Fe (#229), cleavage along a (110) plane doped with Ni at Fe sites, 4.55 Ni per nm² or 1 per 4 primitive cells of the plane, neutral cell, cut between atomic planes 1.97 Å apart | RPBE on rescaled PBEsol geometries (remark: not checked against measurements) | change in the rigid work of separation per Ni atom (from the pure crystal's) -0.35 eV | peak traction (in rigid separation, estimated at PBEsol's peak opening) 29.1 GPa | relative change in the peak traction (from the pure crystal's, estimated at PBEsol's peak opening) -3.6 %